1. Cu2Al2SeS3 [C2]: r2SCAN average volume per atom 19.1 A^3/atom
2. (11-23)-oriented Nb5N6 surface [P6_3/mcm]: r2SCAN E_vac − EF 3.77 eV
3. (001)-oriented Si2Se surface [Imma]: r2SCAN valence band maximum below the vacuum level 4.92 eV
4. (001)-oriented LiVMoO6 surface [Cm]: r2SCAN (remark: may be polar) surface energy 0.45 J m-2